crystal  symmetry  system  theory  remark  mh* (harmonic average over directions) [m_e]
LaAlF6  Fm-3m, No. 225  uniaxial strain ε = +1% along [110]  r²SCAN  doubtful  5.797
Ag3Zn2F7  I4/mmm, No. 139  16 GPa  r²SCAN  doubtful  3.064
hexagonal Ge2Bi2Te5  P-3m1  -0.8% biaxial strain in the (0001) plane  GGA-PBEsol  -  0.143
Rb2MgCaF6  Fm-3m, No. 225  -  r²SCAN  doubtful  3.335